First-principles data

Compound; Symmetry; System; Functional; Remark; Result
C2 N1 Ti3; C2/m; -; r²SCAN+D3(BJ)-ATM+SOC; -; near-Fermi-level density of states (DOS, window half-width ≈ 0.4 eV) 0.252 states/eV per atom
Ga4 S1 Se3; Pmc21; two-dimensional (2D) nanosheet, layer count 2; HISS+SOC; -; calculated direct gap E_g,dir 2.879 eV
B2 Fe1 Mn1; Amm2; (010) face, 4.3 Å thick film; PBEsol; -; γ_surf 3.8 J m-2
Nb1 Ni2; I4/mmm; (001) face, 3.9 Å thick film; r2SCAN; -; "mean NN distance 2.597 Å; film thickness (nucleus to nucleus) 2.651 Å; closest atom–atom distance 2.597 Å"
Ag2 Pd3 Sr1; P6/mmm; -; PBEsol; -; cell volume per atom 19 Å^3/atom
Hf3 O8 Sn1; P2; substitutional S impurity at the O site (S(O)) (site 1 of 4), 1 out of 16; SCAN+rVV10; doubtful: it includes the strain energy of another functional's geometry; energy of substitution 5.2 eV
Ga1 La2 Te1; R-3m; (11-20) face, 6.5 Å thick film; HSE06; -; workfunction 2.7 eV
Ca1 Ir1 Pt1 Si2; P4/nmm; -; PET-OMAD-S (machine-learned potential); -; "G_H 57.59 GPa; aggregate Young's modulus Y (VRH) 152.7 GPa; elastic stiffness constant C11 219.2 GPa; elastic stiffness constant C12 107.6 GPa; elastic stiffness constant C13 111.9 GPa; elastic stiffness constant C33 212.7 GPa"
Ag4 Au1 Cu2 In2; Cm; -; PBEsol; -; calculated band gap 0.0 eV
Ti6ZnBi; P-6m2; -; PBEsol; doubtful: the average over energy may be far from the value at the Fermi level itself, and can even change the other way; near-Fermi-level density of states (DOS, window half-width ≈ 0.4 eV) 1.208 states/eV per atom
TaNb3Ru4; P4/mmm; -; PET-OMAD-S (machine-learned potential); without LO-TO splitting; highest phonon wavenumber at q = 0 (without LO–TO splitting) 235 cm^-1
Ba1 Se3 Si1; C2/m; (001) face, 5.3 Å thick film; rev-vdW-DF2; -; EA 2.8 eV
Nb3Ir; Pm-3n; substitutional Bi on the Ir site, 1/8 substitution; HSE06; -; near-Fermi-level density of states (DOS, window half-width ≈ 0.4 eV) 0.612 states/eV per atom
Al2 Cu1 Pd1; Fm-3m; (110) face, 8.5 Å thick film; r²SCAN+SOC; -; workfunction 4.8 eV
Ir4Co6NiPtAl4; Fmmm; -; HSE06; -; "near-Fermi-level density of states (DOS, window half-width ≈ 0.4 eV) 0.250 states/eV per atom; spin polarization ratio near the Fermi energy -26.51 %; highest spin magnetic moment among all atomic sites 2.079 Bohr magnetons"
Bi4 Cd1 Ga4 S1; R3m; (010) face, 8.9 Å thick film; PBEsol; -; EA 3.9 eV